Mn2Ga2Se5 [P-3m1] by r2SCAN+rVV10 (remark: not the ground state) -> density of states within about 0.2 eV of the Fermi level 0.061 states/eV per atom, largest spin moment on one atom 4.523 μB
TiNbCo$_{5}$Al [P4/mmm, No. 123], substitutional vanadium impurity at the Ti site, site fraction 1/4 by r2SCAN+rVV10 -> density of states within about 0.4 eV of the Fermi level 0.512 states/eV per atom, spin polarisation near the Fermi level -3.17 %, net spin moment of the cell 4.16 μB, largest spin moment on one atom 1.269 μB
FeB$_{2}$O$_{4}$ [C2/c, No. 15], V$_\text{O}^{×}$ (3-fold site), 28 atoms per supercell, pure elements as reference by HSE06 (remark: not the ground state) -> formation energy 6.69 eV
SrCa$_{2}$ZnO$_{4}$ [Cmcm, No. 63], Al$_\text{Zn}$, site fraction 1/4 by r²SCAN -> lattice constant a 3.426 Å, lattice constant b 11.44 Å, lattice constant c 11.68 Å, mean distance from the doped site to its 4 nearest neighbours 1.766 Å, change in volume per atom 1.628 %
SrCaBi$_{6}$ [P4/mmm, No. 123], Ge$_\text{Bi}$ (next to 8 Bi and 4 Sr), site fraction 1/24 by AM05 (remark: doubtful: it includes the strain energy of another functional's geometry) -> substitution energy 0.54 eV
Zr$_{5}$Ru$_{6}$Al [Immm, No. 71], V$_\text{Zr}^{×}$ (site 1 of 3), 24 atoms per supercell, pure elements as reference by r²SCAN -> formation energy 5.01 eV
Ga4SnSb2Te [I-42m], Se substituting for Te, 1 in 4 by BEEF-vdW -> calculated gap between filled and empty levels 0.075 eV
vanadium diselenide [P$\bar{6}$m2, No. 187], 2D form, 1L by rVV10 -> electron affinity 5.38 eV
WMo3S4Te4 [Pmm2], neutral Te vacancy (next to 3 Mo), 24-atom cell, from the pure elements by MACE-MPA-0 (machine-learned potential) (remark: doubtful: it includes the strain energy of another functional's geometry) -> formation energy 1.95 eV
TiHf2NbO8 [Cmm2], neutral Nb-on-Hf antisite (site 1 of 2), 24-atom cell by HSE06 -> density of states within about 0.4 eV of the Fermi level 0.045 states/eV per atom, spin polarisation near the Fermi level 31.42 %, net spin moment of the cell 1 μB, largest spin moment on one atom 0.694 μB
InAl$_{4}$As$_{2}$Sb$_{3}$ [Cm, No. 8] by HSE06 -> lattice constant a 14.11 Å, lattice constant b 4.271 Å, lattice constant c 10.48 Å, density 4.455 g/cm³, mean distance to the nearest neighbour 2.565 Å, β of the conventional cell 119.4 °
BaAu$_{2}$VSe$_{4}$ [I222, No. 23], (010) face, film thickness 7.8 Å by SevenNet-l3i5 (machine-learned potential) -> surface energy 0.03 J/m2